formula; case; functional; remark; result
AlH(CH3) adsorbed on the Al-terminated (100) face of RuAl after preadsorption of 6.5 CH3 species per nm²; slab cell with a surface area of 1.07 nm²; rev-vdW-DF2; -; "shortest Al-Al bond length at the adsorbate/surface interface 2.58 Å; shortest Al–Ru bond length between adsorbate and surface 2.58 Å; shortest H–Al bond length between adsorbate and surface 1.70 Å; intramolecular Al–C bond length of the adsorbed species 1.97 Å; intramolecular C–H bond length of the adsorbed species 1.10 Å; intramolecular Al–H bond length of the adsorbed species 1.76 Å"
AlF2/Al-terminated Al3Ta(110) with an C precoverage of 8.6 nm⁻²; slab cell with a surface area of 1.4 nm²; rev-vdW-DF2; "the surface itself rearranges; the layer rearranges into a lower form than its reference; the layer has a lower arrangement that the search missed; may include a further rebuilding of the surface"; "shortest Al-Al bond length at the adsorbate/surface interface 2.68 Å; shortest Al–Ta bond length between adsorbate and surface 2.68 Å; shortest F–Al bond length between adsorbate and surface 1.86 Å; intramolecular Al–F bond length of the adsorbed species 1.87 Å"
Al(MeCp)(CH3) adsorbed on Al-terminated D023-ZrAl3(110); -; rev-vdW-DF2; some starts fell apart, so it may be short-lived; "shortest Al-Al bond length at the adsorbate/surface interface 2.80 Å; shortest Al–Zr bond length between adsorbate and surface 2.88 Å; shortest C–Al bond length between adsorbate and surface 2.30 Å; maximum Al-C bond length within the adsorbate 2.52 Å; largest C-C bond length inside the adsorbate 1.49 Å"
Al(iPr-amd)I adsorbed on Al-terminated NiAl(100); iPr-amd: N,N'-diisopropylacetamidinate; rev-vdW-DF2; some starts fell apart, so it may be short-lived; "shortest Al-Al bond length at the adsorbate/surface interface 2.49 Å; shortest C–Al bond length between adsorbate and surface 2.07 Å; shortest N–Al bond length between adsorbate and surface 2.02 Å; intramolecular Al–C bond length of the adsorbed species 2.50 Å; largest C-C bond length inside the adsorbate 1.53 Å; maximum Al-N bond length within the adsorbate 1.98 Å"
Al(CH3)2 adsorbate on Ni2Al3(10-11), Al-terminated; -; rev-vdW-DF2; -; "shortest Al-Al bond length at the adsorbate/surface interface 2.65 Å; shortest C–Al bond length between adsorbate and surface 2.20 Å; maximum Al-C bond length within the adsorbate 2.18 Å; maximum C-H bond length within the adsorbate 1.11 Å"
AlCl3 adsorbed on Al-terminated θ-CuAl2(001) precovered with 1.1 iPr-amd per nm²; 1.83 nm² cell, iPr-amd: N,N'-diisopropylacetamidinate; rev-vdW-DF2; -; "shortest Al-Al bond length at the adsorbate/surface interface 2.58 Å; shortest Cl–Al bond length between adsorbate and surface 2.48 Å; maximum Al-Cl bond length within the adsorbate 2.28 Å"